Computed values

r2SCAN predicts that TaV3B4 (space group Cm) has a calculated bandgap energy of 0.0 eV.
PBEsol predicts that a (1 1 0)-oriented surface of Mg2Au3Bi (space group P4/mmm) (film 7.1 angstroms in thickness) has a calculated bandgap energy of 0.0 eV.
HSE06 gives a (10-11)-cut slab of Rb2HfCl6 (~12 Å thick ({111} of the parent cubic lattice), outermost Rb replaced by Tl) a calculated bandgap energy of 5.2 eV.
HSE06 gives a (100) film of FePt2Ni (about 9 Å thick, with Ru for the outermost Fe) a calculated bandgap energy of 0.0 eV.
HSE06 gives a (1 1 0)-oriented surface of Ti5CrRh4 (space group P4/mmm) (film 4.2 angstroms in thickness) a calculated bandgap energy of 0.0 eV.
Experimentally, bulk TiAl3 (phase not stated) has a band gap of 0 eV (metallic, no gap). HSE06 predicts that a (1 1 1)-oriented surface of L12 TiAl3 (space group Pm-3m) (film 9.1 angstroms in thickness) has a calculated bandgap energy of 0.0 eV.
LDA gives the (010) surface of InGaAl2N4 (space group C2/m) (6.0 Å film) a calculated bandgap energy of 0.0 eV.
GW (G₀W₀@PBEsol) gives a 2D sheet of Mo2STe3 (space group C2/m) (1-layer-thick film) a calculated bandgap energy of 1.8 eV.
r²SCAN+D3(BJ) predicts that a 2D sheet of Zr2S3Se (space group Pmn2_1) (4-layer) has a calculated bandgap energy of 1.0 eV.
WC gives B2 MoW (space group Pm-3m) a calculated bandgap energy of 0.0 eV.
When bulk As (grey amorphous) is measured, the band gap is 1.2 eV (300 K). r²SCAN+D3(BJ) gives a 2D sheet of α-As (1-layer-thick film) a calculated bandgap energy of 2.0 eV.
MGGAC gives a (10-11)-oriented surface of LaC8 (space group P6/mmm) (film 12.7 angstroms in thickness) a calculated bandgap energy of 0.0 eV.
HSE06 predicts that the (100) surface of NiAlNO (space group P4/nmm) (3.5 Å film) has a calculated bandgap energy of 1.2 eV.
HSE06 predicts that the (010) surface of Sr3As2 (space group Immm) (11.9 Å film) has a calculated bandgap energy of 0.8 eV.
LDA gives Hg4SSe3 (space group Amm2) a calculated bandgap energy of 0.0 eV.
HSE06 gives a (0 1 0)-oriented surface of CsRb2LaF6 (space group C2/m) (film 10.5 angstroms in thickness) a calculated bandgap energy of 6.7 eV.